DFT results

| crystal | symmetry | system | method | remark | energy of formation [eV] |
|---|---|---|---|---|---|
| GeSi7 | P-43m | neutral Cu interstitial, 32-atom cell, Si-rich | DFT (PBE) | doubtful: it includes the strain energy of another functional's geometry | 1.63 |
| ZrNBr | Pmmn | neutral N vacancy, 24-atom cell, from the pure elements | DFT-LDA | doubtful: it includes the strain energy of another functional's geometry | 4.31 |
| Ti4Si3Ge | P2/m | neutral Ge-on-Si antisite (site 3 of 3), 32-atom cell, from the pure elements | AM05 | doubtful: it includes the strain energy of another functional's geometry | 0.28 |
| tungsten diselenide | P63/mmc | V_Se⁰, in-plane strain: -4.5% biaxial, plane: (0001), cell size: 24 atoms, μ_Se at the Se-rich limit | PBE+D3(BJ) | - | 2.40 |
| HfSiC2 | R3m | neutral Si-on-Hf antisite, 28-atom cell, from the pure elements | DFT (PBEsol) | - | 0.03 |
| Al2La2I | P63/mmc | V_La⁰, 30-atom simulation cell, with respect to the elemental phases | DFT (PBEsol) | - | 2.77 |
| Al5Ti3 | Pmmm | Ti_Al⁰ (site 2 of 4), 32-atom host supercell, Ti-rich regime | PET-OMAD-S (machine-learned potential) | - | 0.17 |
| Si5C3Ge2 | C2 | V_C⁰ (site 1 of 2), 30-atom simulation cell, with respect to the elemental phases | DFT-LDA | doubtful: it includes the strain energy of another functional's geometry | 2.40 |